Simulation summary

| formula | system | method | remark | result |
|---|---|---|---|---|
| isolated slab with 5 metal-atom layers built from bulk P42/nmc ZrO$_{2}$ in the (101) orientation | Miller indices refer to a 3.6 × 3.6 × 5.2 Å cell, 4 O per 45 Å² cell on each surface replaced by 2 F each | r2SCAN+rVV10 | not checked against measurements; it may have no barrier to the lower form; only metastable | effective coordination number (ECoN) of cation layer 1, counted from the surface (average of the two surfaces) 6.8; effective coordination number (ECoN) of cation layer 2, counted from the surface (average of the two surfaces) 5.9; effective coordination number (ECoN) of cation layer 3, counted from the surface (average of the two surfaces) 6.3 |
| unsupported 12-cation-layer (011) slab cleaved from ferroelectric o-Hf$_{0.5}$Zr$_{0.5}$O$_{2}$ (Pca21) | polar axis [001], Hf planes alternating with Zr planes, 1×2 cell, 1 × (O²⁻ adsorbed on the + face, O²⁻ removed from the − face) per 75 Å² cell | r2SCAN+rVV10 | not checked against measurements | layer-resolved ECoN, cation layer 1 from the positive (P+) polar surface 5.2; layer-resolved ECoN, cation layer 2 from the positive (P+) polar surface 6.7; layer-resolved ECoN, cation layer 3 from the positive (P+) polar surface 6.9; layer-resolved ECoN, cation layer 4 from the positive (P+) polar surface 6.8; layer-resolved ECoN, cation layer 5 from the positive (P+) polar surface 6.8; layer-resolved ECoN, cation layer 6 from the positive (P+) polar surface 6.8 |
| isolated slab with 6 metal-atom layers built from bulk P42/nmc HfO$_{2}$ in the (001) orientation | planes indexed using lattice constants 3.6, 3.6, 5.2 Å, surface oxygen replaced by NH, 1 on each face of the 25 Å² cell | r2SCAN+rVV10 | not checked against measurements; it may have no barrier to the lower form; only metastable | effective coordination number (ECoN) of cation layer 1, counted from the surface (average of the two surfaces) 4.8; effective coordination number (ECoN) of cation layer 2, counted from the surface (average of the two surfaces) 6.1; effective coordination number (ECoN) of cation layer 3, counted from the surface (average of the two surfaces) 6.4 |
| anatase TiO$_{2}$ (100) (bulk I41/amd, free-standing slab, 12 cation layers) | clean surface | r2SCAN+rVV10 | not checked against measurements | ECN of cation layer 1 from the higher-vacuum-level face 4.5; ECN of cation layer 2 from the higher-vacuum-level face 5.7; ECN of cation layer 3 from the higher-vacuum-level face 5.9; ECN of cation layer 4 from the higher-vacuum-level face 6.0; ECN of cation layer 5 from the higher-vacuum-level face 5.9; ECN of cation layer 6 from the higher-vacuum-level face 6.0 |
| unsupported 10-cation-layer slab model of the (01$\bar{1}$2) surface of α-Al$_{2}$O$_{3}$ (corundum, R$\bar{3}$c) | orientation given in the axes of a 4.8 × 4.8 × 13.0 Å cell, both faces clean | r2SCAN+rVV10 | not checked against measurements | effective coordination number (ECoN) of cation layer 1, counted from the surface (average of the two surfaces) 4.8; effective coordination number (ECoN) of cation layer 2, counted from the surface (average of the two surfaces) 5.8; effective coordination number (ECoN) of cation layer 3, counted from the surface (average of the two surfaces) 5.8; effective coordination number (ECoN) of cation layer 4, counted from the surface (average of the two surfaces) 5.8; effective coordination number (ECoN) of cation layer 5, counted from the surface (average of the two surfaces) 5.8 |